First-principles data

crystal	space group	method	result
Ti8Al4CO3	P-3m1	r²SCAN	interband ε2 (0.5 eV) 54; interband ε2 (0.75 eV) 36; interband ε2 (1 eV) 30; interband ε2 (1.25 eV) 32; interband ε2 (1.5 eV) 23; interband ε2 (2 eV) 23
PdZnSr2O5	#36	r²SCAN	calculated least direct gap slope with log volume 0.82 eV; hydrostatic bulk modulus 78.6 GPa
C5H6ClN3O2	#2	r²SCAN+rVV10	distance to the next valence band 0.14 eV
MgBr2 (magnesium bromide)	#166	r²SCAN+rVV10	hole mass (in the ab plane) 4.7 m_e; hole mass (along c) 0.54 m_e